- Sr2CoOsO6 (space group No. 87), (100) surface, film thickness 11.0 Å: SOGGA (remark: doubtful) mean density of states in a window of roughly ±0.2 eV centred on E_F 0.648 states/eV per atom, spin polarization near the Fermi level 39.98 %, highest spin moment of any atom 2.351 Bohr magnetons
- ZrAu2Al (space group No. 225), (110) surface, film thickness 9.3 Å: DFT-PBEsol mean density of states in a window of roughly ±0.2 eV centred on E_F 0.641 states/eV per atom
- Ba2CoN2 (space group No. 12), (010) surface, film thickness 5.6 Å: DFT-PBEsol mean density of states in a window of roughly ±0.2 eV centred on E_F 0.626 states/eV per atom, spin polarization near the Fermi level -14.23 %, highest spin moment of any atom 0.921 Bohr magnetons
- SrZn2In (space group No. 160), (11-20) surface, film thickness 6.6 Å: DFT (r2SCAN) (remark: doubtful) mean density of states in a window of roughly ±0.2 eV centred on E_F 0.493 states/eV per atom
- CaZnPtGe2 (space group No. 119), (100) surface, film thickness 8.3 Å: DFT (r2SCAN) mean density of states in a window of roughly ±0.2 eV centred on E_F 0.375 states/eV per atom
- Y5RhPd4 (space group No. 123), (101) surface, film thickness 13.5 Å: DFT (r2SCAN) mean density of states in a window of roughly ±0.2 eV centred on E_F 0.528 states/eV per atom
- BaYPt2P2 (space group No. 164), (11-20) surface, film thickness 8.2 Å: HSE12s (remark: doubtful) mean density of states in a window of roughly ±0.2 eV centred on E_F 0.531 states/eV per atom
- Ag2In, (101) film, about 8 Å thick ({610} on the underlying cubic axes), with Bi for the outermost In: HISS mean density of states in a window of roughly ±0.2 eV centred on E_F 0.300 states/eV per atom
- TiPt2Al (space group No. 123), (110) surface, film thickness 8.0 Å: r2SCAN+SOC mean density of states in a window of roughly ±0.2 eV centred on E_F 0.748 states/eV per atom
- La3Ni3Ge2 (space group No. 63), (110) surface, film thickness 7.8 Å: DFT-PBEsol mean density of states in a window of roughly ±0.2 eV centred on E_F 0.744 states/eV per atom
- LaBi2Sb2 (space group No. 63), (110) surface, film thickness 8.8 Å: DFT-PBEsol mean density of states in a window of roughly ±0.2 eV centred on E_F 0.631 states/eV per atom
- MgHf2Zr (space group No. 99), (110) surface, film thickness 4.4 Å: DFT-PBEsol mean density of states in a window of roughly ±0.2 eV centred on E_F 1.254 states/eV per atom
- Ir5Pt (space group No. 65), (010) surface, film thickness 11.6 Å: r2SCAN+SOC (remark: doubtful) mean density of states in a window of roughly ±0.2 eV centred on E_F 1.134 states/eV per atom
- NiAgIn2 (space group Imm2): mBEEF mean density of states in a window of roughly ±0.2 eV centred on E_F 0.427 states/eV per atom, mean magnitude of the group velocity on the Fermi surface 7.481 10⁵ m/s
- ScNbSi (space group No. 139), (100) surface, film thickness 5.7 Å: hybrid DFT (HSE06) mean density of states in a window of roughly ±0.2 eV centred on E_F 0.570 states/eV per atom
- SrLa2 (space group I4/mmm): OFR2 mean density of states in a window of roughly ±0.2 eV centred on E_F 1.309 states/eV per atom, mean magnitude of the group velocity on the Fermi surface 2.715 10⁵ m/s